Calculated properties

Compound  Symmetry  Theory  Formation energy per atom [eV atom⁻¹]
YAlB4  Cmmm  r2SCAN meta-GGA  -0.5